DFT results

crystal & space group & system & method & remark & result \\
\hline
Ge4SiS6 & #9 & - & a photodiode's simulation (drift-diffusion, with HSE06's gap and AMSET on r2SCAN's bands) & - & photodiode f_3dB 5.35 GHz; product of 3 dB bandwidth and QE 5.35 GHz; photodiode saturation current density 939.2 A/cm² \\
Bi2W2O9 & Pbcn & - & a photodiode's simulation (drift-diffusion, with HSE06's gap and AMSET on r2SCAN's bands) & - & photodiode f_3dB 0.95 GHz; product of 3 dB bandwidth and QE 0.95 GHz; photodiode saturation current density 242.8 A/cm²; QE at 248 nm 100 % \\
ZnMg2O3 & #71 & wavelength: 193, thickness: 1200, diameter: 40, bias: 3, gap: HSE06, bands: semilocal & a photodiode's simulation (drift-diffusion, with HSE06's gap and AMSET on r2SCAN's bands) & - & photodiode f_3dB 17.54 GHz; QE at 193 nm 100 %; product of 3 dB bandwidth and QE 17.54 GHz; photodiode saturation current density 2813.1 A/cm² \\
ZnSr2S3 & #62 & - & a photodiode's simulation (drift-diffusion, with HSE06's gap and AMSET on r2SCAN's bands) & for evenly absorbed light, since the calculation absorbs none & photodiode f_3dB 6.80 GHz; photodiode saturation current density 3038.1 A/cm² \\
AsS2 & #4 & - & a photodiode's simulation (drift-diffusion, with HSE06's gap and AMSET on r2SCAN's bands) & for evenly absorbed light, since the calculation absorbs none & photodiode f_3dB 8.99 GHz; photodiode saturation current density 2632.5 A/cm² \\
HT-clinoenstatite magnesium metasilicate & - & - & a photodiode's simulation (drift-diffusion, with HSE06's gap and AMSET on r2SCAN's bands) & for evenly absorbed light, since the calculation absorbs none & photodiode f_3dB 0.62 GHz; photodiode saturation current density 123.3 A/cm² \\
PaCsO3 & #221 & wavelength: 266, thickness: 1000, diameter: 30, bias: 2, gap: G0W0, bands: semilocal & a photodiode's simulation (drift-diffusion, with G0W0's gap and AMSET on r2SCAN's bands) & for evenly absorbed light, since the calculation absorbs none & photodiode f_3dB 0.76 GHz; photodiode saturation current density 631.5 A/cm² \\
HgAg2GeSeS3 & #8 & - & a photodiode's simulation (drift-diffusion, with HSE06's gap and carriers and r2SCAN+rVV10's spectrum) & - & photodiode f_3dB 6.95 GHz; product of 3 dB bandwidth and QE 5.06 GHz; photodiode saturation current density 3035.0 A/cm²; QE at 940 nm 73 % \\
B (boron) & #58 & - & a photodiode's simulation (drift-diffusion, with HSE06's gap and AMSET on r2SCAN's bands) & for evenly absorbed light, since the calculation absorbs none & photodiode f_3dB 57.00 GHz; photodiode saturation current density 15631.2 A/cm² \\
CdZn4Se5 & I-4m2 & wavelength: 580, thickness: 500, diameter: 5, bias: 0, gap: G0W0, bands: semilocal & a photodiode's simulation (drift-diffusion, with G0W0's gap and AMSET on r2SCAN's bands) & for evenly absorbed light, since the calculation absorbs none & photodiode f_3dB 13.04 GHz; photodiode saturation current density 3033.3 A/cm² \\
ScSb3Te6 & #166 & - & a photodiode's simulation (drift-diffusion, with HSE06's gap and AMSET on r2SCAN's bands) & - & photodiode f_3dB 7.22 GHz; product of 3 dB bandwidth and QE 7.22 GHz; photodiode saturation current density 1758.4 A/cm²; QE at 580 nm 100 % \\
In5AgTe8 & #111 & - & a photodiode's simulation (drift-diffusion, with HSE06's gap and AMSET on r2SCAN's bands) & - & photodiode f_3dB 12.14 GHz; product of 3 dB bandwidth and QE 12.14 GHz; photodiode saturation current density 882.4 A/cm²; QE at 670 nm 100 % \\
HgCd2Te2Se & Cmc21 & - & a photodiode's simulation (drift-diffusion, with HSE06's gap and carriers and r2SCAN+rVV10's spectrum) & - & photodiode f_3dB 30.75 GHz; product of 3 dB bandwidth and QE 28.59 GHz; photodiode saturation current density 6409.0 A/cm²; QE at 850 nm 93 % \\
Ga2Sr2S5 & #61 & wavelength: 213, thickness: 2000, diameter: 80, bias: 5, gap: HSE06, bands: semilocal & a photodiode's simulation (drift-diffusion, with HSE06's gap and AMSET on r2SCAN's bands) & - & photodiode f_3dB 0.67 GHz; QE at 213 nm 100 %; product of 3 dB bandwidth and QE 0.67 GHz; photodiode saturation current density 54.4 A/cm² \\
SnK2As2S6 & #147 & - & a photodiode's simulation (drift-diffusion, with HSE06's gap and AMSET on r2SCAN's bands) & - & photodiode f_3dB 1.38 GHz; product of 3 dB bandwidth and QE 1.38 GHz; photodiode saturation current density 68.5 A/cm²; QE at 355 nm 100 % \\
HgAg2O2 & #96 & - & a photodiode's simulation (drift-diffusion, with HSE06's gap and AMSET on r2SCAN's bands) & - & photodiode f_3dB 1.74 GHz; product of 3 dB bandwidth and QE 1.74 GHz; photodiode saturation current density 65.7 A/cm²; QE at 248 nm 100 % \\
TlCuThSe3 & Cmcm & - & a photodiode's simulation (drift-diffusion, with HSE06's gap and AMSET on r2SCAN's bands) & for evenly absorbed light, since the calculation absorbs none & photodiode f_3dB 1.71 GHz; photodiode saturation current density 1104.7 A/cm² \\
Ca2ZrO4 & Pbam & - & a photodiode's simulation (drift-diffusion, with HSE06's gap and AMSET on r2SCAN's bands) & for evenly absorbed light, since the calculation absorbs none & photodiode f_3dB 0.56 GHz; photodiode saturation current density 253.9 A/cm² \\
In2HgO4 & #227 & - & a photodiode's simulation (drift-diffusion, with HSE06's gap and AMSET on r2SCAN's bands) & - & photodiode f_3dB 9.09 GHz; product of 3 dB bandwidth and QE 9.09 GHz; photodiode saturation current density 533.9 A/cm²; QE at 355 nm 100 % \\
Bi2SeS2 & Pnma & wavelength: 940, thickness: 800, diameter: 10, bias: 2.8, gap: HSE06, bands: hse06 & a photodiode's simulation (drift-diffusion, with HSE06's gap and carriers and r2SCAN+rVV10's spectrum) & - & photodiode f_3dB 2.72 GHz; QE at 940 nm 33 %; product of 3 dB bandwidth and QE 0.90 GHz; photodiode saturation current density 4983.7 A/cm² \\
monoclinic Li2SnO3 & C2/c & wavelength: 193, thickness: 2000, diameter: 50, bias: 3, gap: HSE06, bands: semilocal, hole mobility: 1, permittivity: 7.5, shift: 1 & a photodiode's simulation (drift-diffusion from r2SCAN and HSE06, with an input set by hand) & with an input set by hand & photodiode f_3dB 3.39 GHz; QE at 193 nm 99 %; product of 3 dB bandwidth and QE 3.37 GHz; photodiode saturation current density 137.0 A/cm² \\
RbDyO2 & R-3m & - & a photodiode's simulation (drift-diffusion, with HSE06's gap and AMSET on r2SCAN's bands) & - & photodiode f_3dB 6.40 GHz; product of 3 dB bandwidth and QE 6.40 GHz; photodiode saturation current density 1092.3 A/cm²; QE at 213 nm 100 % \\
MoSrBa2O6 & #14 & wavelength: 248, thickness: 2000, diameter: 50, bias: 3, gap: HSE06, bands: hse06 & a photodiode's simulation (drift-diffusion, with HSE06's gap and carriers and r2SCAN's spectrum) & - & photodiode f_3dB 1.04 GHz; QE at 248 nm 100 %; product of 3 dB bandwidth and QE 1.04 GHz; photodiode saturation current density 162.6 A/cm² \\
CaGa2S4 (calcium thiogallate) & #66 & - & a photodiode's simulation (drift-diffusion, with HSE06's gap and AMSET on r2SCAN's bands) & - & photodiode f_3dB 6.61 GHz; product of 3 dB bandwidth and QE 6.61 GHz; photodiode saturation current density 633.1 A/cm²; QE at 213 nm 100 % \\
ZrSeS & #11 & wavelength: 780, thickness: 2000, diameter: 20, bias: 3, gap: HSE06, bands: semilocal & a photodiode's simulation (drift-diffusion, with HSE06's gap and AMSET on r2SCAN's bands) & - & photodiode f_3dB 1.27 GHz; QE at 780 nm 14 %; product of 3 dB bandwidth and QE 0.18 GHz; photodiode saturation current density 609.6 A/cm² \\
alpha-terbium sesquisulfide & - & wavelength: 950, thickness: 2000, diameter: 20, bias: 3, gap: HSE06, bands: semilocal & a photodiode's simulation (drift-diffusion, with HSE06's gap and AMSET on r2SCAN's bands) & - & photodiode f_3dB 1.69 GHz; QE at 950 nm 2 %; product of 3 dB bandwidth and QE 0.03 GHz; photodiode saturation current density 398.6 A/cm² \\
scheelite-type barium tungstate & #88 & - & a photodiode's simulation (drift-diffusion, with HSE06's gap and AMSET on r2SCAN's bands) & for evenly absorbed light, since the calculation absorbs none & photodiode f_3dB 0.13 GHz; photodiode saturation current density 36.3 A/cm² \\
Na2ZnSiO4 (sodium zinc orthosilicate) & #7 & - & a photodiode's simulation (drift-diffusion, with HSE06's gap and AMSET on r2SCAN's bands) & - & photodiode f_3dB 4.09 GHz; product of 3 dB bandwidth and QE 4.09 GHz; photodiode saturation current density 218.6 A/cm²; QE at 193 nm 100 % \\
Sr2P2S6 & #14 & - & a photodiode's simulation (drift-diffusion, with HSE06's gap and AMSET on r2SCAN's bands) & - & photodiode f_3dB 1.33 GHz; product of 3 dB bandwidth and QE 1.33 GHz; photodiode saturation current density 127.7 A/cm²; QE at 213 nm 100 % \\
Mg3TeO6 (magnesium orthotellurate) & #148 & - & a photodiode's simulation (drift-diffusion, with HSE06's gap and AMSET on r2SCAN's bands) & - & photodiode f_3dB 7.58 GHz; product of 3 dB bandwidth and QE 7.58 GHz; photodiode saturation current density 546.8 A/cm²; QE at 193 nm 100 % \\
Ge4SiTe6 & Cc & - & a photodiode's simulation (drift-diffusion, with HSE06's gap and AMSET on r2SCAN's bands) & - & photodiode f_3dB 7.36 GHz; product of 3 dB bandwidth and QE 7.36 GHz; photodiode saturation current density 1130.2 A/cm² \\
Pb3O4 & Pbam & - & a photodiode's simulation (drift-diffusion, with HSE06's gap and AMSET on r2SCAN's bands) & - & photodiode f_3dB 3.86 GHz; product of 3 dB bandwidth and QE 3.86 GHz; photodiode saturation current density 560.1 A/cm²; QE at 266 nm 100 % \\